monoclinic AuAsTe4 (space group C2/m) / r2SCAN+rVV10 / hyperbolic window width 0.00 eV / ⟨ε2^inter⟩ (800–2500 nm) 78
Ba2P6O17 (space group P21) / DFT-r2SCAN / distance to the convex hull 0.0 meV/atom / cohesive energy 5.48 eV per atom / mass density 3.41 g cm⁻³